Computed values

| crystal | space group | case | method | remark | result |
|---|---|---|---|---|---|
| WSiC2 | P3m1, #156 | +1% uniaxial strain parallel to [11-20] | GGA-PBEsol | - | unit-cell parameter a 3.095 Å; lattice constant c 11.05 Å; density 8.493 g/cc; mean distance to the closest neighbouring atom 1.934 Å; d_min(C–first shell) 1.886 Å; maximum first-shell bond length around carbon 2.095 Å |
| Mo2SSe3 | - | 2D slab, +1.5% in-plane biaxial strain | GGA-PBEsol | without LO-TO splitting | ω_max(Γ) 408 1/cm |
| Pd3NiGe4 | Pm, #6 | at 7.5 GPa | RPBE | - | atomic volume 15.4 Å3/atom |
| BaAu2 | P6/mmm, #191 | - | PBE+D3 | doubtful | DOS within ~0.2 eV of EF 0.307 states/eV per atom |